Simulation summary

1. elementary step CH2C(O)CHCC(CC)CC* + * → CH2C(O)CHCC(C)CC* + C* on Ru(10-11): harmonic transition-state theory on optB88-vdW//rev-vdW-DF2 (remark: the same calculation in rev-vdW-DF2 missed its lab check on barriers) log10 of the rate constant of the forward reaction in s⁻¹ at 200 °C 2.4, log10 of the rate constant of the forward reaction in s⁻¹ at 300 °C 4.3, log10 of the rate constant of the forward reaction in s⁻¹ at 400 °C 5.6, log₁₀(k_−1/s⁻¹), reverse step, per site with θ = 1 for each reacting adsorbate, T = 300 °C -1.9
2. *CH3I → *CH3 + *I over Mo(111): harmonic transition-state theory on RPBE//rev-vdW-DF2 log10 of the rate constant of the forward reaction in s⁻¹ at 200 °C 10.2, log10 of the rate constant of the forward reaction in s⁻¹ at 300 °C 10.6, log10 of the rate constant of the forward reaction in s⁻¹ at 400 °C 10.8, log₁₀(k_−1/s⁻¹), reverse step, per site with θ = 1 for each reacting adsorbate, T = 300 °C -6.4, log10 of the reaction probability per gas-surface collision at 300 °C -0.9